According to LDA, CsKCa2P2 (space group No. 99) has a directionally averaged hole effective mass (harmonic mean) of 0.735 m_e.

At the MS0 level, RaSr2Hg6As6 (space group No. 162) (remark: doubtful) shows a DOS near EF (about ±0.4 eV) of 0.093 states/eV per atom.

According to r2SCAN, NaCl-type tin(II) telluride (-2.4% uniaxial deformation along [001]) has a mass density of 6.463 g/cm^3, an average nearest-neighbor distance of 3.111 Å, a shortest center-to-vertex distance in the Te coordination polyhedron of 3.111 Å, a longest Te–X distance (X = first-shell neighbor) of 3.189 Å and a mean lateral strain ε_lat of 0.044 %. As measured, unstrained SnTe (cubic, Fm-3m) has a density of 6.45 g/cm³.

At the HSE06 level, SrLaF5 (space group No. 15) shows a computed energy gap of 9.1 eV.

According to LDA, NaBaZnBi (space group No. 216) (remark: doubtful) has a directionally averaged hole effective mass (harmonic mean) of 0.196 m_e.

At the mBEEF level, CrFeRhGe (space group No. 216) shows a formation enthalpy of -0.2 eV/atom.

At the vdW-DF-C09 level, Sc5RhPd4 (space group No. 123) (remark: doubtful: it includes the strain energy of another functional's geometry) shows a formation enthalpy of -1.0 eV/atom.

According to r²SCAN-L, KBiSSe (space group No. 8) (remark: doubtful: it includes the strain energy of another functional's geometry) has an energy difference ΔE with respect to the R3m arrangement having 33% dissimilar-atom pairs of 4.448 meV/atom.

At the r2SCAN level, NiCo3Al4 (space group No. 123) shows a mass density of 6.274 g/cm^3, an average nearest-neighbor distance of 2.450 Å, an a of 2.819 Å, a c-axis length of 11.44 Å and an average distance from the Ni site to its 14 nearest neighbors of 2.627 Å.

At the r2SCAN level, HfTi2Ta2N5 (space group R-3m) (on the lattice of HfTi2Mo2N5) (remark: doubtful) shows a DOS near EF (about ±0.2 eV) of 0.351 states/eV per atom.

According to PBEsol+SOC, Cr2TaZrC4 (space group No. 10) (remark: not the ground state) has a DOS near EF (about ±0.2 eV) of 0.596 states/eV per atom, a largest local magnetic moment (spin contribution) of 1.968 μB and a maximum magnitude of the site-projected orbital moment of 0.006 μB.

At the MACE-MPA-0 (machine-learned potential) level, TiMnS8 (space group No. 89) shows a Voigt–Reuss–Hill shear modulus of 19.96 GPa, a VRH Young's modulus of 52.56 GPa, a stiffness matrix element C11 of 104.6 GPa, a stiffness matrix element C12 of 68.98 GPa, a stiffness matrix element C13 of 8.85 GPa and a stiffness matrix element C33 of 75.35 GPa.

At the PBEsol level, FeCo3Zn4 (space group No. 123) (-3% biaxial strain parallel to (001)) shows a volume per atom of 11 Å³/atom.

At the HISS level, Zr6CrSb2 (space group No. 189) (-1% uniaxial deformation along [1-100]) shows a DOS near EF (about ±0.2 eV) of 0.396 states/eV per atom, a strain energy of 0.966 meV/atom and a uniaxial stress (tension positive) of -1.538 GPa.

At the PBEsol level, CdScSbS (space group R3m) (on the lattice of CdInSbS) shows a Voigt–Reuss–Hill shear modulus of 7.99 GPa, a VRH Young's modulus of 22.52 GPa, a stiffness matrix element C11 of 49.42 GPa, a stiffness matrix element C12 of 30.60 GPa and a stiffness matrix element C13 of 37.44 GPa.

According to SevenNet-0 (machine-learned potential), Nb2V3Fe (space group No. 166) (+0.8% biaxial strain parallel to (0001)) has a volume per atom of 15 Å³/atom.